CrMoCN (#164); r²SCAN; electronic DOS in a window of about ±0.2 eV centered on the Fermi energy 0.384 states/eV per atom
RuPt2NiAl4 (#139), Ag_Ni defect, 1 in every 4 substituted; MACE-MPA-0 (machine-learned potential); energy of substitution 1.17 eV
Ti2Pt3Zn (C2/m), (100) surface, 4.1 Å film; HSE; theoretical band-gap energy 0.00 eV
MgZn7Se2Te6 (P1), neutral Te interstitial, 32-atom cell; GW (G₀W₀@r2SCAN); theoretical largest energy gap near the Fermi level 2.270 eV; theoretical HOMO-LUMO gap 2.270 eV
Sn2Se3 (#62), (001)-oriented surface, 14.3 Å slab; r²SCAN; ionization potential 5.35 eV
Au3Ag9Sn4 (#156); optB88-vdW (remark: doubtful: it includes the strain energy of another functional's geometry); E_f 0.15 eV per atom
ScSi (#62), (001)-oriented surface, 5.3 Å slab; GGA-PBEsol; surface energy σ 1.92 J m-2
Hf5Co2Sb (#69), neutral V_Sb defect, supercell size: 32 atoms; rev-vdW-DF2; electronic DOS in a window of about ±0.4 eV centered on the Fermi energy 1.099 states/eV per atom